1. ZnxCd1−xSe (x = 0.375)/Zn0.1875Cd0.1875Mg0.625S0.1875Se0.8125 interface on a (001) InP substrate: HSE06 + spin-orbit coupling band offset CBM(second layer) − CBM(first layer) 0.654 eV, band offset VBM(first layer) − VBM(second layer) 0.596 eV, calculated bandgap of the first layer 1.62 eV, calculated bandgap of the second layer 2.87 eV
2. KCl(110) (Fm-3m) deposited on ZnS(110) (F-43m): r2SCAN+rVV10 with HSE06 band edges band offset VBM(film) − VBM(substrate) -1.34 eV, band offset CBM(film) − CBM(substrate) 1.85 eV
3. Mo2C in contact with InGaAs2(110): r2SCAN interfacial energy γ 1.47 J m-2
4. β-(AlxGa1−x)2O3 (x = 0.125)/β-(AlxGa1−x)2O3 (x = 0.75) interface on a (010) β-Al0.75Ga1.25O3 substrate: a dielectric-dependent hybrid + spin-orbit coupling (remark: this method failed a lab check: barrier for holes) band offset VBM(first layer) − VBM(second layer) 0.171 eV
5. NiSb(10-11) (P63/mmc)/ZnS(110) (F-43m): r2SCAN+rVV10 with HSE06 band edges (remark: this method failed a lab check: a barrier's change between two metals on one substrate) φBn 1.42 eV, φBp 1.98 eV
6. P42/mnm MoO2(101) on Fm-3m BaF2(111): r2SCAN+rVV10 smallest cross-interface atomic separation 2.06 Å, potential step due to the interface dipole 0.928 eV
7. Nb3Pt(111) (Pm-3n) on NiSi2(111) (Fm-3m): r2SCAN+rVV10 work per unit area to separate the interface into two free surfaces 3.96 J m-2, smallest cross-interface atomic separation 2.44 Å, contact potential across the interface -0.566 eV
8. LaTaO4(001) (P21/c) deposited on KCl(110) (Fm-3m): r2SCAN+rVV10 with HSE06 band edges band offset VBM(film) − VBM(substrate) 0.534 eV, band offset CBM(film) − CBM(substrate) -1.06 eV
9. a-ZrO2/CaW interface: r2SCAN with HSE06 band edges (remark: a learned potential made the glass; doubtful) φBp 4.35 eV
10. amorphous SiO2/HfO2 interface modified by a layer of lanthanum oxide: r2SCAN (remark: a learned potential made the glass) Δt (thickness added to the stack) 2.96 Å, E_form per cation w.r.t. crystalline oxide -0.531 eV
11. Ar(111) (Fm-3m) on LaGaO3(110) (Pnma): r2SCAN+rVV10 work per unit area to separate the interface into two free surfaces 0.173 J m-2, smallest cross-interface atomic separation 3.27 Å, potential step due to the interface dipole -0.275 eV
12. In2Se3-oct/GeS vdW heterojunction: HSE06 with r2SCAN's spin-orbit shift (remark: unreliable, as it has next to no gap) calculated bandgap of the bottom layer 2.38 eV, calculated bandgap of the top layer 1.50 eV